Computed values

amorphous InGaZnO4 with a low mass density of 5.24 g cm⁻³, In atom (neighbours O at 2.11, 2.11, 2.17, 2.19 and 2.34 Å; H at 2.38 Å; nearest metal Ga at 2.84 Å; 2.38 Å from the defect) at interstitial H (charge 0; as H on metal; nearest metals Zn at 1.8 Å, In at 2.4 Å, Zn at 2.6 Å, In at 2.7 Å and Zn at 2.8 Å)
functional: DFT-r2SCAN
remark: a learned potential made the glass; the structure isn't a minimum in HSE06; this form is never the stable one in HSE06
integrated s spin density within the atom's PAW sphere: -0.001 electrons
n_p↑ − n_p↓ within the atomic PAW sphere: 0.003 electrons
on-site d spin population (PAW sphere): 0.006 electrons